Within HSE06 with spin–orbit coupling, the InAs0.9375P0.0625/InAs0.5P0.5 heterojunction grown on InAs0.9375P0.0625(110) is found to have an electron barrier from the first layer into the second of 0.124 eV, a hole barrier from the first layer into the second of 0.134 eV, a calculated first layer's gap of 0.357 eV and a calculated second layer's gap of 0.615 eV.
P4/mbm Ta3B2(100) on F-43m ZnTe(110) was studied in r2SCAN+rVV10 (remark: this method failed a lab check: work of separation), where its work of separation equals 2.14 J/m².
a SiS2(110)/rhombohedral BaTiO3(11-20) stack was studied in r2SCAN+rVV10, where its work of separation equals 0.29 J/m², its shortest distance across equals 3.01 Å and its interface dipole equals -0.46 eV.
a film of α-FeSi2 on Ga2AsSb(001) was studied in r2SCAN with HSE06 band edges (remark: this method failed a lab check: a barrier's change between two contacts on one III–V crystal; this method failed a lab check: a barrier's change between two nitrides or other such compounds on Si or Ge), where its electron barrier equals 0.06 eV and its hole barrier equals 0.35 eV.
the CuAlS2(110)/CuCl(110) heterojunction was studied in r2SCAN+rVV10 with dielectric-dependent hybrid r2SCAN band edges (remark: this method missed its lab check), where its valence offset (film less substrate) equals 0.15 eV and its conduction offset (film less substrate) equals 0.54 eV.
Within HSE06 hybrid DFT, PtSi(110)/Si0.5Ge0.5(111) interface with Ga substituted for Ge or Si (1.25×10¹⁴ per cm²) (remark: an idealized interface; the same calculation in r2SCAN failed its lab check) is found to have an energy relative to the main interface site (in place of Si, in the interior of Si0.5Ge0.5) of 1.04 eV, an energy relative to the main interface site (in place of Si, in the third atomic layer of Si0.5Ge0.5) of 0.91 eV, an energy relative to the main interface site (in place of Si, in the third atomic layer of PtSi) of 0.06 eV, an energy relative to the main interface site (in place of Si, in the fourth atomic layer of PtSi) of 0.00 eV and an energy relative to the main interface site (in place of Si, in the interior of PtSi) of -0.07 eV.
the GaAs(111)B/Bi2Se3(0001) heterojunction was studied in r2SCAN+rVV10 with HSE06 band edges, where its valence offset (film less substrate) equals 1.23 eV.
a film of Y3Si5 on Si(110), with segregated S was studied in r2SCAN with HSE06 band edges (remark: this method failed its lab check), where its electron barrier equals 0.51 eV and its hole barrier equals 0.61 eV.
the Ag(111)–MgSiN2(010) (β-NaFeO2 structure) interface was studied in r2SCAN+rVV10 with HSE06 band edges, where its electron barrier equals 2.97 eV.
Pmmn Cu3Ge(100) on P212121 Ag2SiO3(010) was studied in r2SCAN+rVV10 (remark: this method failed a lab check: work of separation), where its work of separation equals 1.63 J/m².
the cubic CdS(110)/Bi2O2Se(103) heterojunction was studied in r2SCAN+rVV10 with HSE06 band edges, where its valence offset (film less substrate) equals -0.67 eV.
a Nb6C5(021)/La2BiO2(103) stack was studied in r2SCAN+rVV10, where its work of separation equals 2.18 J/m², its shortest distance across equals 2.02 Å and its contact potential equals 0.00 eV.
Within r2SCAN+rVV10, a hexagonal BN(0001)/Al5C3N(0001) stack is found to have a work of separation of 0.38 J/m², a shortest distance across of 3.39 Å and an interface dipole of -0.31 eV.
Within r2SCAN+rVV10 with HSE06 band edges, a TiAl3(001) contact to Mg2NF(001) (remark: this method failed a lab check: a barrier's change between two metals on one substrate) is found to have an electron barrier of 0.66 eV and a hole barrier of 3.01 eV.
Within r2SCAN+rVV10 with HSE06 band edges, the Fe(110)–Pb-terminated PbTiO3(100) (tetragonal perovskite structure) interface is found to have an electron barrier of 0.83 eV.
a film of Rh on ZnO(10-10) was studied in r2SCAN with HSE06 band edges (remark: this method failed its lab check), where its electron barrier equals 0.40 eV and its hole barrier equals 2.10 eV.
Within r2SCAN with HSE06 band edges, ScB12 on AlN(000-1) (remark: this method failed its lab check) is found to have an electron barrier of 1.62 eV and a hole barrier of 3.99 eV.
Within r2SCAN+rVV10, Mo(110) on Sr-ended SrHfO3(101) (orthorhombic perovskite structure) is found to have a spacing of 2.44 Å.
Within r2SCAN meta-GGA, amorphous AlDyO3 on GaN (remark: a learned potential made the glass) is found to have an insulator density of 5.962 g/cm³ and an insulator's optical permittivity of 3.272.
Within r2SCAN+rVV10, the Zr(0001)–Ti2N(110) (anti-rutile structure) interface is found to have a work of separation of 3.62 J/m², a work of adhesion (at most twice the metal's surface energy) of 3.62 J/m², a contact angle of 31 degrees and a spacing of 1.77 Å.
Co(0001) on LiF(001) (rock salt structure) was studied in r2SCAN+rVV10 with HSE06 band edges, where its electron barrier equals 6.54 eV.
a film of NbNi3 on CdTe(110) was studied in r2SCAN with HSE06 band edges (remark: this method failed its lab check), where its electron barrier equals -0.05 eV and its hole barrier equals 1.29 eV.
the Re(0001)–TiO2(110) (brookite structure) interface was studied in r2SCAN+rVV10 (remark: this method failed a lab check: a work of adhesion's change between two substrates), where its work of separation equals 1.37 J/m², its work of adhesion (at most twice the metal's surface energy) equals 1.37 J/m² and its contact angle equals 125 degrees.
Within r2SCAN with HSE06 band edges, crystalline Hf3NbN4 on amorphous Al2O3 (remark: a learned potential made the glass; doubtful) is found to have a hole barrier of 3.519 eV.